Calculated properties

Q: What does DFT-PBEsol give for ZrNb3Si2 (Fmm2)?
A: The average DOS within approximately ±0.2 eV of the Fermi level is 0.668 states/eV per atom.

Task: estimate the SG4 result for BaAg2Pd (Cmcm).
Answer: average DOS within approximately ±0.2 eV of the Fermi level 0.381 states/eV per atom

Q: What does GAM give for rock-salt InP (Fm-3m) (+2.4% uniaxial strain along [110], other dimensions held)?
A: The average DOS within approximately ±0.2 eV of the Fermi level is 0.600 states/eV per atom, the mean Fermi speed is 5.875 10⁵ m/s, the E(ε) − E(0) is 4.226 meV/atom and the σ_uniaxial (tensile > 0) is 2.365 GPa.

Q: What does DFT-HSE06 give for Ti2Cr (I4/mmm)?
A: The average DOS within approximately ±0.2 eV of the Fermi level is 0.878 states/eV per atom and the mean Fermi speed is 3.988 10⁵ m/s.

Q: What does DFT-HSE06 give for La4IrRh3Au2 (Cm) (+2.25% strain applied along the [100] axis)?
A: The average DOS within approximately ±0.2 eV of the Fermi level is 0.428 states/eV per atom, the E(ε) − E(0) is 2.374 meV/atom and the σ_uniaxial (tensile > 0) is 1.396 GPa.

Task: estimate the DFT-PBEsol result for Co4Ge (C2/c) (FM state).
Answer: average DOS within approximately ±0.2 eV of the Fermi level 0.955 states/eV per atom, spin polarization near the Fermi level -41.79 % and maximum local spin moment 1.451 μ_B

Task: estimate the DFT-r2SCAN result for UCo2Ge2 (I4/mmm).
Answer: average DOS within approximately ±0.2 eV of the Fermi level 1.100 states/eV per atom, spin polarization near the Fermi level 42.93 % and maximum local spin moment 2.245 μ_B

Task: estimate the DFT-PBEsol result for Sr2MgNbO6 (C2/m) (biaxially strained by +1.5% in the (001) plane).
Answer: average DOS within approximately ±0.2 eV of the Fermi level 0.711 states/eV per atom, E(ε) − E(0) 3.763 meV/atom and average of the two in-plane principal stresses (tension taken as positive) 3.385 GPa

Task: estimate the SCAN result for Ru3Ni2Cu (P3m1).
Answer: average DOS within approximately ±0.2 eV of the Fermi level 0.983 states/eV per atom

Q: What does DFT-r2SCAN give for LaHgPb (P63mc)?
A: The average DOS within approximately ±0.2 eV of the Fermi level is 0.585 states/eV per atom, the GH is 17.80 GPa, the Hill-averaged Young's modulus is 47.81 GPa, the C11 is 81.17 GPa, the C12 is 61.08 GPa and the C13 is 31.43 GPa.

Task: estimate the BLYP result for KMnAs (P4/nmm) (under 4.5 GPa).
Answer: average DOS within approximately ±0.2 eV of the Fermi level 0.899 states/eV per atom, spin polarization near the Fermi level -31.02 % and maximum local spin moment 2.379 μ_B

Task: estimate the DFT-PBEsol result for NiAl2S4 (C2/m) (remark: not the ground state; doubtful).
Answer: average DOS within approximately ±0.2 eV of the Fermi level 0.445 states/eV per atom